Calculated properties

## slab of Ge(111) whose top-layer atoms are each capped with one H, etch step (*Ge)GeH2(OH) + HF(g) → *GeH + GeH2F(OH)(g) (HF breaking the last Ge-Ge back bond), cell area 1.25 nm²
transition-state theory on RPBE//r²SCAN+rVV10 results
remark: r2SCAN+rVV10 missed its lab check on barriers
decadic logarithm of the barrier-crossing frequency per vacant site in s⁻¹ from the gas at 1 Torr and 25 °C: -24.4
decadic logarithm of the barrier-crossing frequency per vacant site in s⁻¹ from the gas at 1 Torr and 250 °C: -12.7
decadic logarithm of the barrier-crossing frequency per vacant site in s⁻¹ from the gas at 1 Torr and 600 °C: -6.4
base-10 logarithm of the first-order rate constant in s⁻¹ for reaction of the adsorbed reactant at 25 °C: -19.0
base-10 logarithm of the first-order rate constant in s⁻¹ for reaction of the adsorbed reactant at 250 °C: -5.6

## dissociation of adsorbed CpH into adsorbed Cp and H on Cu(111)
harmonic transition-state theory on rev-vdW-DF2 results
remark: this method missed its lab check on barriers
log10 k<sub>fwd</sub> (s⁻¹) at 200 °C: 7.9
log10 k<sub>fwd</sub> (s⁻¹) at 300 °C: 8.8
log10 k<sub>fwd</sub> (s⁻¹) at 400 °C: 9.5
log10 of the reverse reaction rate per site in s⁻¹ at unit coverages and 300 °C: 4.4
log10 of the fraction of gas-phase collisions with the surface that lead to reaction at 300 °C: -2.9

## bare, distorted (100) surface of cubic TaN, surface Ta atom (bonded to 5 N, and to Si of the adsorbate; 0.6 Å below the adsorbate-free surface's top heavy atom) beside intact adsorbed Si2Cl6, surface concentration Γ = 0.65 nm⁻²
r²SCAN ΔSCF on r²SCAN+rVV10 geometries results
remark: its lab check passed, but had no case like this; the thin slab distorts; the surface is metastable, as it has a lower form; partly dissociated, with a bond stretched by over 18%; the slab is probably too thin, so it may be 0.4 eV off
binding energy offset of the tantalum 4f7/2 photoemission peak from the substrate's own peak: -0.22 eV
initial-state contribution to the substrate-referenced tantalum 4f7/2 binding-energy shift: -0.39 eV
final-state contribution to the Ta 4f7/2 core-level shift relative to the substrate peak: 0.17 eV

## α-cristobalite SiO<sub>2</sub>(101) with a single-silanol surface concentration of 4.9 × 10¹⁴ cm⁻², reaction O-SiHCl2* + H2O2 → O-SiHCl(OOH)* + HCl (co-reactant's ligand exchange; following O-H* + SiHCl3 → O-SiHCl2* + HCl; the grafted Si is bonded to one O of the surface), cell area 1.63 nm²
HSE06-D3(BJ)//r²SCAN+rVV10 with a CCSD(T) cluster correction results
remark: not checked against measurements
reactant adsorption energy (negative if bound): -0.59 eV
overall reaction energy ΔE (isolated reactants → isolated products): -0.18 eV
ΔE<sub>rxn</sub> from separated reactants to products still adsorbed on the surface: -0.48 eV
energy change on desorption of the product molecule (adsorbed → gas): 0.30 eV

## vacuum-separated ZrO<sub>2</sub> (101) slab containing 8 cation layers and constructed from the monoclinic structure (space group P21/c), 42 Å² surface cell, 2 H<sub>2</sub>O added to each of the top and bottom faces
one-shot HSE06 on r²SCAN+rVV10 orbitals and geometries results
remark: not checked against measurements; sensitive to the arrangement of H; the k-mesh can miss a band edge
electron affinity (EA) based on the bulk conduction band edge, averaged over the top and bottom surfaces: 2.54 eV

## the reaction ZrCpCl3(g) + 7 SiH3Cl(g) → ZrSi2(s) + CpH(g) + 5 SiCl2(g) + 10 H2(g)
rev-vdW-DF2 results
remark: this method missed its lab check, putting depositions too far uphill
electronic reaction energy ΔE<sub>r</sub>: 7.46 eV
Gibbs free energy change at 200 °C for gaseous reactants and products each at 1 bar: 2.27 eV
Gibbs free energy change at 300 °C for gaseous reactants and products each at 1 bar: 1.31 eV
Gibbs free energy change at 400 °C for gaseous reactants and products each at 1 bar: 0.33 eV

## zincblende GaAs in F-43m, V<sub>As</sub>-Be<sub>Ga</sub> associate, charge 0, atom: Ga with 3 As at 2.50 to 2.62 Å and 1 Ga at 2.94 Å, 2.0 Å from the defect
r²SCAN ΔSCF results
remark: such values missed their lab check, which had only other elements; one k-point can split like atoms by about 0.3 eV
Ga 2p core-level shift (CLS) referenced to the ideal bulk crystal: -0.18 eV
Ga 2p BE shift due to initial-state effects, relative to the perfect lattice: -0.06 eV
screening contribution to the Ga 2p binding-energy shift with respect to the pristine crystal: -0.12 eV

## amorphous 10:1:1 indium-gallium-zinc oxide, O atom (neighbours In at 2.16 Å (which has 5 O), In at 2.18 Å (5 O), Zn at 2.22 Å (5 O), In at 2.29 Å (6 O); 2.15 Å from the defect) at an O vacancy (charge +2; the missing O was bonded to 2 In and 1 Zn; nearest metals Zn at 1.7 Å, In at 2.5 Å, In at 2.6 Å, In at 3.4 Å and In at 3.5 Å)
r²SCAN results
remark: such values missed their lab check; a learned potential made the glass
nuclear quadrupole coupling constant C_Q of ¹⁷O: -2.89 MHz
quadrupolar asymmetry: 0.50

## TaB2 in P6/mmm, Sb migration by the vacancy mechanism, on Ta's site, paired with a vacancy of Ta
PBEsol on r²SCAN geometries results
remark: not checked against measurements; activation energies built on it missed their lab check
E<sub>m</sub> in the (001) plane: 5.79 eV
E<sub>m</sub> (3D), upper bound: 8.04 eV
maximum saddle-point energy of the dopant-moving jumps, with the lowest dopant–vacancy pair as zero: 2.01 eV

## attack of HF(aq) that breaks the Si–N bond of SiF<sub>3</sub>-NHSiF<sub>3</sub> (a cluster representing silicon nitride), microsolvated by 3 extra waters, 1 mol/L etchant, associative route, not the most favorable path found
ωB97M-V/C-PCM//B3LYP-D4 results
remark: this method missed its lab check; ωB97M-V's Si-N barriers are far below those from measured etch rates
largest free energy barrier at 25 °C measured from the reactants or any preceding minimum: 29.8 kJ mol⁻¹

## HfSiO<sub>4</sub> (amorphous), reaction Hf-O + H2S → Hf-SH + H-O of one molecule with one Hf-O bond, one typical site with d(Hf–O) = 2.07 Å, CN(attacked Hf) = 6 O, CN(leaving O) = 1 Si + 2 Hf, angles at O = 100° and 141° to this bond
r²SCAN+rVV10 results
remark: this method missed its lab check on reaction energies; a learned potential made the glass; other bonds change too; the search is unsure in glasses with a metal; the attacked bond doesn't fully break
ΔE<sub>r</sub> with respect to the isolated gas molecule and the empty glass host (exothermic if < 0): 0.78 eV

## amorphous In-Zn-O with In:Zn = 1:2, Zn atom (bonded to 4 O; 2.83 Å from the defect) at an O vacancy (charge 0; the missing O was bonded to 1 In and 3 Zn; nearest metals Zn at 1.6 Å, In at 1.6 Å, Zn at 2.2 Å, Zn at 2.8 Å and In at 3.3 Å)
r²SCAN results
remark: such values missed their lab check; a learned potential made the glass; it may ionize in a larger cell
⁶⁷Zn quadrupole coupling constant (C_Q): 25.9 MHz
quadrupolar asymmetry: 0.49

## amorphous Ga-Zn-O with Ga:Zn = 1:5, hydroxyl's O at interstitial H (charge -1; with two electrons trapped on metals)
r²SCAN results
remark: such values missed their lab check; a learned potential made the glass; some sites may ionize in a larger cell; most sites include a lasting rearrangement of the glass; most sites are probably less stable than at charge +1
mean abs(C_Q) of ¹⁷O over 20 sites coordinated by 3 Zn: 5.08 MHz

## hydroxylated monoclinic HfO2(-111), with 2.3 terminal OH and 2.3 bridging OH per nm², intact adsorbed SiH3(NEt2), coverage 0.76 per nm²
r²SCAN on r²SCAN+rVV10 geometries results
E<sub>vac</sub>(with adsorbate) − E<sub>vac</sub>(without adsorbate): -0.25 eV

## C-type Y<sub>2</sub>O<sub>3</sub>, Cl<sub>O</sub>, charge -1, spin 1, about C1 symmetry, nucleus: Y with 5 O at 2.17 to 2.38 Å and 1 Cl at 2.64 Å, 3.96 Å from the atom with the most spin
HSE results
remark: hardly checked against measurements for such a metal; the orbital term is left out, and may be large; the isotropic part lacks core polarization
isotropic HFCC of ⁸⁹Y: -36.2 MHz
anisotropic ⁸⁹Y hyperfine parameter b (A∥ = a + 2b): -1.90 MHz

## single interstitial Ta atom in a-Ru<sub>80</sub>P<sub>20</sub>, initially placed in the largest voids and relaxed, averaged over sites
r²SCAN results
remark: not checked against measurements; a learned potential made the glass; other atoms move most in some hops
transition-state solution energy for the easiest hop, relative to bulk tantalum: 1.05 eV

## clean Ru(0001) surface, surface Ru atom (bonded to 9 Ru, and to C of the adsorbate; level with the adsorbate-free surface's top heavy atom; one of 2 alike) beside intact adsorbed CoCp2, surface concentration Γ = 0.99 nm⁻²
r²SCAN ΔSCF on r²SCAN+rVV10 geometries results
remark: its lab check passed, but had no case like this; may be in another magnetic state
Ru 3d5/2 binding energy (referenced to the Fermi level, calibrated to one measured line): 279.35 eV
binding energy offset of the ruthenium 3d5/2 photoemission peak from the substrate's own peak: -0.65 eV
initial-state contribution to the substrate-referenced ruthenium 3d5/2 binding-energy shift: -0.36 eV
final-state contribution to the Ru 3d5/2 core-level shift relative to the substrate peak: -0.29 eV

## HfZrO4 in Pc, La on Zr's site next to a vacancy of O, on the O site with 1 Hf + 2 Zr neighbours at a mean 2.11 Å, net spin 1 μB at charge +2 and 0 μB at charge +1
HSE results
remark: such values missed their lab check
effective phonon energy at charge +2, +2/+1 configuration coordinate: 28 meV
Franck–Condon shift d<sub>FC</sub> in charge state +1, from the geometry of charge state +2: 1.48 eV
mean number of phonons emitted (Huang–Rhys factor) on relaxing in charge state +1 from the charge +2 geometry: 41
effective phonon energy at charge +1, +2/+1 configuration coordinate: 31 meV
full width at half maximum of the emission band at 0 K for electron capture at charge +2: 0.62 eV

## Si2Cl6 adsorbed on Si-terminated PtSi(011) (axes b < a < c) precovered with 3.8 PF3 per nm², supercell area of 1.58 nm²
rev-vdW-DF2 results
remark: the layer has a lower arrangement that the search missed
q<sub>Bader</sub>(ads): 0.02 e
adsorption-induced work function shift Δφ: -0.05 eV
highest unscaled harmonic adsorbate frequency ω<sub>max</sub>: 594 cm^-1

## InGaZnO<sub>4</sub> in P2/m, O<sub>i</sub>-W<sub>In</sub> associate, ordered-cation cell, In site, coordination number 6 (O), d<sub>avg</sub> = 2.19 Å, M = 0 μB (q = +1), M = 1 μB (q = 0), metastable at q = +1
DD-r²SCAN results
generalized coordinate change ΔQ, charge states +1/0: 2.56 amu^½ Å
maximum ionic displacement between the +1 and 0 charge states: 0.13 Å

## layer of N adatoms on the stepped Rh(211) face, N coverage of 9.9 atoms/nm²
rev-vdW-DF2 results
remark: this method missed its lab check on pure metals; metastable, as a structure with two adatoms bonded lies lower
mean adsorption energy per N atom, N taken from gaseous NH<sub>3</sub> minus 3/2 H<sub>2</sub>, negative if exothermic: 0.85 eV

## a Ge dangling bond (backed by two Ge and one Si) near the interface of SiO2 on relaxed Si0.25Ge0.75(001), 0.5 Å into the Si0.25Ge0.75 from interface 2, total charge 0, reaction: Ge• + NH3 → Ge-NH2 + H
r²SCAN results
remark: one path at one site in one model; the bonds that change differ from those named; the released atom ends up bonded, not free; the reactants have a lower arrangement; only H's modes are counted; not checked against measurements
ΔZPE of the forward barrier for H: -0.208 eV
ZPE correction to the forward barrier (D): -0.147 eV
ZPE correction to the reverse activation energy (H): -0.080 eV
ΔE<sub>ZPE</sub>,rev (D): -0.056 eV
zero-point energy of the products minus that of the reactants, with hydrogen: -0.128 eV
zero-point vibrational energy (ZPVE) correction to the energy of reaction, deuterium case: -0.091 eV

## amorphous In-Ga oxide (In:Ga = 3:1), In atom (bonded to 6 O; 3.97 Å from the defect) at an O vacancy (charge 0; the missing O was bonded to 2 In and 1 Ga; nearest metals In at 1.9 Å, In at 2.1 Å, Ga at 2.1 Å, In at 3.4 Å and In at 3.5 Å)
LAK on r²SCAN geometries results
remark: such values missed their lab check, which had only other elements; a learned potential made the glass; it may ionize in a larger cell
¹¹⁵In quadrupolar coupling constant C_Q: 147 MHz

## otherwise H-passivated (110) surface of Si, band of the Si-H stretch of SiH bonded to three Si (2 modes per cell) beside the reacting site before the step PH3(g) → PH2* + H* (at two bonded surface atoms (bare Si and bare Si)), 1.3 nm² surface cell
rev-vdW-DF2 results
mean length of the bonds involved in the stretch: 1.509 Å